beta-silicon nitride, defect pair of O at an interstitial site and an Al atom occupying a Si lattice site (O_i–Al_Si), charge +1, spin 1, about C1 symmetry by PBEsol on HSE06 geometries => net spin on all the Al atoms 0.00 electrons, net spin on all the N atoms 1.65 electrons, net spin on all the O atoms 0.33 electrons, net spin on all the Si atoms 0.02 electrons
an O vacancy near the interface of SiO2 on 4H-SiC(11-20), 3.0 Å into the amorphous SiO2 from interface 2, at a site bonded to 2 Si by r²SCAN (remark: one site in one model; one charge is only metastable; the same calculation in HSE06 missed its lab check) => transition level above valence band of 4H-SiC (+2/0) -0.32 eV, transition level above valence band of 4H-SiC (+1/0) -0.78 eV
Hf0.5Zr0.5O2 in the polar orthorhombic Pca2_1 phase, (111) film at +1% biaxial strain, one quasi-random Hf16Zr16O64 cell by r²SCAN (remark: not checked against measurements) => mean static permittivity (at fixed strain) 24.8, static permittivity normal to the film (at fixed strain) 24.0, mean optical permittivity 4.87, static permittivity along the long axis a (at fixed strain) 21.1, static permittivity along b (at fixed strain) 27.2, static permittivity along the polar axis c (at fixed strain) 26.0
gaseous WOBr⁻, triplet, anion of: bromooxotungsten by ωB97X-D3(BJ) (remark: a ground state's spin is unsure) => Hirshfeld charge on the W atom -0.16 e, Hirshfeld charge on the O atom -0.45 e, Hirshfeld charge on the Br atom -0.39 e, Hirshfeld spin population on the W atom 2.04, Hirshfeld spin population on the O atom -0.06, Hirshfeld spin population on the Br atom 0.02
pair of neutral Kr and Ru atoms in vacuum, lowest electronic state found, relative to the separate atoms by scalar-relativistic MP2 (remark: not checked against measurements) => interaction energy (1 Å apart) 188.5 eV, interaction energy (1.1 Å apart) 119.4 eV, interaction energy (1.2 Å apart) 76.05 eV, interaction energy (1.3 Å apart) 49.09 eV, interaction energy (1.4 Å apart) 31.98 eV, interaction energy (1.5 Å apart) 20.94 eV
bare (110) face of molybdenum, trimethylindium adsorbed on a full inhibitor layer of (dimethylamino)trimethylsilane (bound by SiMe3(NMe2) → SiC5H14N* + ½ H2; 2.0 per nm²), less one molecule per cell,, 1.54 nm² cell, gas at 10 Pa by transition-state theory on r²SCAN+rVV10 (remark: not checked against measurements; with estimated vibrations) => log10 of the equilibrium fractional coverage by the intact molecule, ignoring reactions (250 °C) -6.2
Rh(fcc)/Ta(bcc, 2 ML)/Rh(fcc) stack in the (111)/(110)/(111) orientation, listed from the bottom up, matched at 11:9:11 surface cells, strained by up to 0.4%, each crystal's close-packed rows turned from the last one's by 5° then 5°, the two leads aligned by r²SCAN (remark: an idealized interface) => interlayer spacing (between the lower Rh and the Ta) 2.20 Å, shortest Rh-Ta distance (between the lower Rh and the Ta) 2.58 Å
adsorbed atomic F on Al-terminated RuAl(100) precovered with CH3 at 5.6 × 10¹⁴ cm⁻², 1.07 nm² cell by optB88-vdW//rev-vdW-DF2 (remark: the same calculation in rev-vdW-DF2 missed its lab check on clean surfaces) => adsorption energy (negative if bound) -5.59 eV, change in adsorption energy from the clean surface (positive if weaker) 0.38 eV
ZrO2 with the monoclinic P21/c structure and dual cation substitution by Y (3.12%) and Nb (3.12%), stress-free, one quasi-random Zr30YNbO64 cell by LDA (remark: not checked against measurements) => mean optical permittivity 5.33
α-germanium, substitutional In (InGe), with the pure elements as reservoirs by HSE (remark: an unsure finite-size correction; not checked against measurements) => formation energy with Fermi level in mid gap 0.64 eV, most stable charge with Fermi level in mid gap -1 e, formation energy with Fermi level at valence band top (charge 0) 0.93 eV, formation energy with Fermi level at valence band top (charge -1) 1.01 eV
TiAl3 (titanium trialuminide) (space group I4/mmm), Si diffusing by the vacancy mechanism, on Al's site, paired with a vacancy of Al, rich limits set by the pure elements or spontaneous vacancies, ignoring other compounds by PBEsol on r²SCAN geometries (remark: the same calculation in r2SCAN missed its lab check; an upper bound; diffusion in real samples may be far faster) => activation energy of diffusion with equilibrium vacancies (Ti-rich) 2.83 eV, activation energy of diffusion with equilibrium vacancies (Al-rich) 3.37 eV
reaction Ti(CH3CH(CH3)O)2* + H* → Ti(CH3CH(CH3)O)* + CH3CH(CH3)OH* on Al-terminated γ-TiAl(110) by harmonic transition-state theory on RPBE//rev-vdW-DF2 (remark: the saddle is only one stage's, and another may be higher; DFT didn't follow the whole path) => log10 of the backward rate constant in s⁻¹ (300 °C, per site at unit coverages) 9.7